OSG (SiCOH) with one methyl group per Si atom (modeled as Si22C22O33H66), reaction Si-CH3 + NH3 → Si-NH2 + CH4 of one molecule with one Si-CH3 bond, for one representative 1.83 Å Si–C bond, attacked Si coordinated by 3 O and 1 C, leaving C by 3 H and 1 Si, at 110°, 111° and 111° to the breaking bond
functional: r2SCAN on r2SCAN+rVV10 geometries
remark: the same calculation in r2SCAN+rVV10 missed its lab check on reaction energies; the glass is a bond-switching model; the molecule splits at another bond first
overall reaction energy from the separated molecule and glass to the reacted glass and gaseous by-product (negative if exothermic): -0.74 eV

beta-Si3N4 (P63/m), Zn on Si's site, charge -1, spin 1/2, about Cs symmetry, nucleus: Si with 4 N at 1.65 to 1.77 Å, 3.5 Å from the atom with the most spin, mean of 2 alike
functional: DD-PBE0 on HSE06 geometries
remark: the isotropic part lacks core polarization
Si-29 contact hyperfine constant: 3.71 MHz
anisotropic ²⁹Si hyperfine constant b (A∥ = a + 2b): -0.40 MHz

YAG (Al5Y3O12) (Ia-3d, cubic), Mg(Y) center
functional: DD-RSH-CAM
remark: this method missed its lab check
highest stable charge state: 3 e
minimum stable charge state: -1 e

isolated I⁰–Tl⁰ atom pair, lowest-lying state found, measured from the free-atom dissociation limit
functional: scalar-relativistic r2SCAN
remark: not checked against measurements
two-body interaction energy at 0.4 Å separation: 9118.9 eV
two-body interaction energy at 0.45 Å separation: 6404.9 eV
two-body interaction energy at 0.5 Å separation: 4658.7 eV
two-body interaction energy at 0.6 Å separation: 2622.9 eV
two-body interaction energy at 0.7 Å separation: 1527.6 eV
two-body interaction energy at 0.8 Å separation: 930.7 eV

cyclo[CH(SiH)CHCHCHCH](ads) → cyclo[CH(Si)CHCHCHCH](ads) + H(ads) over Si-terminated NiSi2 (111)
functional: rev-vdW-DF2
Si–H distance in the transition state, breaking bond: 2.00 Å
absolute value of the transition-state imaginary frequency, frozen slab: 867 cm^-1
q_ads(TS), net Bader charge: -1.08 e
ZPE correction to Ea,fwd: -0.10 eV

Ir (Fm-3m, cubic), unsupported (100) film with a thickness of 1.16 nm, made, thickness: 6 atomic layers, adsorbate: Cl (ordered, top side only), coverage: 6.7 atoms/nm²
functional: PBEsol on rescaled r2SCAN geometries
remark: not checked against measurements
chlorine adsorption energy ΔE_ads per adatom (referenced to ½ Cl2, negative if favorable, without zero-point correction): -2.06 eV

(101) surface of α-cristobalite SiO2 with a single-silanol density of 4.9 nm⁻², C atom (in a molecule with no bond to the surface; bonded to 3 H and C; one of 4 alike) of intact adsorbed SiH3(NiPr2), adsorbed at a surface density of 0.61 × 10¹⁴ per cm²
functional: PBEsol ΔSCF on r2SCAN+rVV10 geometries
remark: its lab check passed, but had no case like this
EB(C 1s) (adsorbate-free surface E_vac = 0, calibrated to one experimental line): 290.27 eV

amorphous Al2O3 between TiN(001) electrodes with 5.2 more O per nm², O atom (bonded to 5 Ti at 2.06 to 2.27 Å; 0.1 Å from the defect's centre; in the electrode's outer plane) at an N vacancy (in the electrode's outer plane) in a stack
functional: LAK ΔSCF on r2SCAN geometries
remark: atoms' shifts narrowly missed their lab check; one small model of the interface; the stack has a lower, rebuilt form; includes a wider rearrangement of the stack; atoms move off their sites
change in the same atom's O 1s binding energy on introducing the defect: 0.65 eV